The reaction Si2H6(g) → Si2H5* + H* (dissociative adsorption) at two bonded surface atoms (bare Si and bare Si) on otherwise H-covered Si(110) (1.25 nm² cell) was studied in transition-state theory on HSE06-D3(BJ)//r²SCAN+rVV10 with a ωB97M-V cluster correction (remark: r2SCAN+rVV10 missed its lab check on barriers), where its log10 of the rate constant in s⁻¹ from the adsorbed state at 800 °C equals 10.3 and its log10 of the rate constant in s⁻¹ from the adsorbed state at 1000 °C equals 10.6.
The etch step (*NH)2(*O)SiF + HF(g) + H2O(g) → (*NH)(*O)SiF2···*NH2 + H2O(g) (HF adding across the Si-N back bond, with H2O as the proton's relay; NH in place of two of the site's O neighbours) on silanol-terminated alpha-cristobalite SiO2 (101) surface, 4.9 OH nm⁻², all single silanols (1.63 nm² cell) was studied in transition-state theory on HSE06-D3(BJ)//r²SCAN+rVV10 (remark: r2SCAN+rVV10 missed its lab check on barriers), where its log10 of the rate constant (s⁻¹) from the adsorbed state at 25 °C equals -3.8, its log10 of the rate constant (s⁻¹) from the adsorbed state at 250 °C equals 2.8 and its log10 of the rate constant (s⁻¹) from the adsorbed state at 600 °C equals 6.3.